Simulation summary

formula  functional  remark  result
monoclinic LuNbO$_4$(010) with a cubic Lu$_2$O$_3$(100) overlayer  r2SCAN+rVV10  -  work of separation (WoS) 1.67 J/m²; shortest interfacial contact distance 2.15 angstrom; interfacial dipole shift -0.24 eV
tetragonal Sm$_2$O$_2$Te(103)/tetragonal Bi$_2$O$_2$Se(103)  r2SCAN+rVV10 with HSE06 band edges  4f levels left out  hole barrier from Sm$_2$O$_2$Te into Bi$_2$O$_2$Se 0.81 eV
interface between largely disordered RuTl and a-HfO$_2$, with 2 interfacial O atoms per nm²  r2SCAN with HSE06 band edges  a learned potential made the glass; doubtful  hole Schottky barrier 3.243 eV
cubic ZrRh$_3$(110) contact to tetragonal Pb$_2$ZrTiO$_6$(110) [perovskite (100)]  r2SCAN+rVV10 with HSE06 band edges  this method failed a lab check: a barrier's change between two metals on one substrate  hole Schottky barrier 2.31 eV
interface between Ni$_3$Ti and a-SiO$_2$  r2SCAN with HSE06 band edges  a learned potential made the glass; doubtful  hole Schottky barrier 5.14 eV
a-BO$_{0.91}$N$_{0.39}$/4H-SiC  dielectric-dependent PBE0  a learned potential made the glass  calculated E$_g$ (insulator) 8.110 eV
a-Al$_{0.5}$Ta$_{0.5}$O$_{1.45}$N$_{0.36}$/GaN  r2SCAN with hybrid band edges  a learned potential made the glass  valence band offset (barrier for holes) 0.382 eV
tetragonal InGaP$_2$(112) [zincblende (110)] with a cubic AlP(110) overlayer  r2SCAN+rVV10  -  interfacial separation energy per unit area 2.05 J/m²; shortest interfacial contact distance 2.37 angstrom; potential step due to the interface dipole 0.06 eV